Task: estimate the r2SCAN result for VNb2W3 (P4/mmm).
Answer: mass density 13.61 g/cc, mean nearest-neighbor separation 2.737 angstrom, lattice constant a 3.180 angstrom, c 9.512 angstrom and mean bond length between the V site and its 8 nearest neighbours 2.700 angstrom

Q: What does r2SCAN give for MgScTi2N (P4/mmm)?
A: The out-of-plane (c-axis) ρλ product is 13.98 10⁻¹⁶ Ω m².

Q: What does HSE06 give for ZrCoZn (Cmcm) (+0.8% uniaxial strain along [001])?
A: The N(E) within ~0.2 eV of E$_F$ is 0.419 states/eV per atom, the total energy per atom referenced to zero strain is 0.465 meV per atom and the σ$_{uniaxial}$ (tensile > 0) is 1.269 GPa.

Task: estimate the PBEsol result for Cu4Cd2SiGeS8 (Pm).
Answer: calculated energy gap 0.7 eV